Calculated properties

Q: What does LDA (VWN) give for Hf₅C₂N₃ (C2/m) ((001) in-plane biaxial strain of -4.5%)?
A: The D(E) averaged from about 0.2 eV below to about 0.2 eV above EF is 0.228 states/eV per atom.

Task: estimate the DFT-r2SCAN result for Ba2Mn3As2O2 (I4/mmm) (remark: not the ground state; doubtful).
Answer: D(E) averaged from about 0.2 eV below to about 0.2 eV above EF 0.447 states/eV per atom

Task: estimate the optB88-vdW result for Ti₄AlN₅ (R-3m).
Answer: D(E) averaged from about 0.2 eV below to about 0.2 eV above EF 0.322 states/eV per atom

Task: estimate the DFT-PBE result for a free-standing 2D crystal of HfMoSe₂Te₂.
Answer: D(E) averaged from about 0.2 eV below to about 0.2 eV above EF 0.582 states/eV per atom

Q: What does DFT (LDA) give for ε-dititanium nitride (P4₂/mnm) (+1.5% [100] uniaxial strain)?
A: The D(E) averaged from about 0.2 eV below to about 0.2 eV above EF is 0.473 states/eV per atom, the strain-induced change in total energy is 1.755 meV atom⁻¹ and the uniaxial stress (tension positive) is 3.151 GPa.

Task: estimate the DFT-PBE result for a sheet of NbMoTe4 (+0.5% biaxial strain in its plane).
Answer: D(E) averaged from about 0.2 eV below to about 0.2 eV above EF 0.376 states/eV per atom, strain-induced change in total energy 0.581 meV atom⁻¹ and average in-plane stress σ2D (+ tensile, − compressive) 0.507 N/m

Task: estimate the DFT-PBEsol result for orthorhombic NiGe (Pnma).
Answer: D(E) averaged from about 0.2 eV below to about 0.2 eV above EF 0.274 states/eV per atom

Q: What does TPSS give for WMo (R-3m) (on the lattice of NbMo)?
A: The D(E) averaged from about 0.2 eV below to about 0.2 eV above EF is 0.752 states/eV per atom.